[DFT-r2SCAN] Tl2AlTeI3 (space group P21): total magnetic moment per atom = 0.0 μB per atom
[VASP (PBE, rigid bands)] H|Ge1Si1|H at +2.5% strain with 15×10¹² electrons per cm²: Stark contribution to the band-gap shift = 23 meV, gate voltage = 2.10 V, capacitive effective thickness = 1.92 nm
[HSE06 trap levels in multiphonon rate equations with Poisson's equation] threefold F in HfO2, 4.6 nm on 1.6 nm of SiO2 with a dipole of +0.4 V: log10 ΔVT [mV] = -0.247
[DFT-r2SCAN] Lu3HfCN3 (space group R3m): mean atomic volume = 13 Å³ per atom
[DFT-PBEsol] Ca–InP(110) junction with 2 ML of MgS inserted at the interface: work of separation W_sep = 1.15 J m-2
[DFT-r2SCAN] Ni2InGa2 (space group P-3m1): mean atomic volume = 15 Å³ per atom
[DFT-r2SCAN] NdNi2Si2 (space group I4/mmm): ρ = 6.77 g/cm^3, electronic DOS g(EF) = 0.61 per eV per atom
[r2SCAN+rVV10] La4AlTe3 (space group Pm-3m): ρ = 5.97 g/cm^3, signed distance to the hull of all other phases (positive above) = 27 meV atom⁻¹, cohesive energy Ec = 4.99 eV per atom, electronic DOS g(EF) = 0.35 per eV per atom
[DFT-PBE] BaPd5 (space group P6/mmm): ρ = 9.35 g/cm^3, signed distance to the hull of all other phases (positive above) = -44 meV atom⁻¹, cohesive energy Ec = 3.76 eV per atom, electronic DOS g(EF) = 1.00 per eV per atom; vs observed: density 9.66 g/cm³ (CaCu5 type, X-ray density, X-ray powder diffraction)
[DFT-HSE06] PbSb2O6-type CaSb2O6 (space group P-31m): calculated min. direct gap = 5.10 eV
[DFT-r2SCAN] Ca2Ta2O7 (space group Fd-3m): ρ = 6.48 g/cm^3, signed distance to the hull of all other phases (positive above) = 15 meV atom⁻¹, cohesive energy Ec = 6.95 eV per atom
[DFT-r2SCAN] BaRh2 (space group P63/mmc): formation enthalpy = -0.1 eV per atom
[r2SCAN+rVV10] (100) CsBeBN2 surface (space group Pmc2_1), alternative termination (remark: may be polar): surface energy = 1.2 J m-2
[DFT-PBE] YAl2Ge2 (space group P-3m1), (10-10) surface: surface energy = 0.9 J m-2
[HSE06+D3] TiO2 (space group Pmmn): total magnetic moment per atom = 0.0 μB per atom
[r2SCAN+rVV10] InAlS3 (space group Pnma), species: H2O: energy release (−ΔE) on reactive uptake of H2O = 1.55 eV per molecule, first-step H2O uptake by mass = 11.4 %